Crystal  Symmetry  System  Theory  FWHM of the defect emission band at 300 K [eV]  Huang-Rhys factor of the defect
monoclinic ZrPtBa3Se4S2  Cc  substitutional Na impurity at the Ba site (Na_{Ba})  the study of a defect (r2SCAN, along one configuration coordinate)  0.36  20.0
tetragonal Al2PI2Br  I-4  substitutional Te impurity at the I site (Te_{I})  the study of a defect (r2SCAN, along one configuration coordinate)  0.35  11.0
trigonal Cd3Bi2I12  P-31m  substitutional Tl impurity at the Cd site (Tl_{Cd})  the study of a defect (r2SCAN+rVV10, along one configuration coordinate)  0.35  33.6
trigonal AlSi3C3N  P3m1  substitutional Mg impurity at the Al site (Mg_{Al})  the study of a defect (r2SCAN, along one configuration coordinate)  0.46  5.2
CsLaZnTe3  Cmcm  Cu on Zn's site  the study of a defect (r2SCAN, along one configuration coordinate)  0.32  26.1
triclinic As2S11  P1  substitutional P impurity at the S site (P_{S})  the study of a defect (r2SCAN+rVV10, along one configuration coordinate)  0.33  11.6
rhombohedral Ca2SrTe2I2  R-3m  substitutional Na impurity at the Sr site (Na_{Sr})  the study of a defect (r2SCAN+rVV10, along one configuration coordinate)  0.29  12.8
tetragonal ordered MgTe0.25Se0.75  I-42m  substitutional Zn impurity at the Mg site (Zn_{Mg})  the study of a defect (r2SCAN+rVV10, along one configuration coordinate)  0.40  19.6